1. PbBiO2Cl (Cmcm), (110) surface, 5.1 Å film: LAK ionization energy 5.5 eV
2. IrSiTe (P21/c), (010) surface, 6.3 Å film: LDA electron affinity 4.8 eV
3. Cu2GeO3 (Cc, No. 9): PBEsol volume 12 Å³/atom
4. RuFeSi (Cmcm), (100) surface, 5.7 Å film: LDA work function 5.1 eV
5. Ni5ZnAl2 (Cmmm, No. 65), neutral vacancy on the zinc sublattice (V_Zn), 32-atom supercell: r2SCAN density of states within about 0.4 eV of the Fermi level 0.596 states/eV per atom
6. BaAuAl6 (P4/mmm), Ga substituting for Al (5-fold site), 1 in 24: r2SCAN lattice constant a 4.451 Å, lattice constant c 8.514 Å, mean distance from the doped site to its 5 nearest neighbours 2.656 Å, change in volume per atom -0.463 %
7. Ta2PtPd4(100) slab (C2/m, No. 12), 8.9 Å thick layer: r2SCAN+SOC surface energy 2.2 J/m2
8. tetragonal Cu2CdGeSe4, manganese incorporated on the cadmium sublattice (Mn_Cd), 1-in-4 replacement: B1WC calculated widest gap near the Fermi level 0.742 eV, calculated gap between filled and empty levels 0.742 eV, net spin moment of the cell 4.999 μB, largest spin moment on one atom 4.408 μB; vs lab value: undoped Cu2CdGeSe4 (α, stannite type, I-42m): band gap 1.2 eV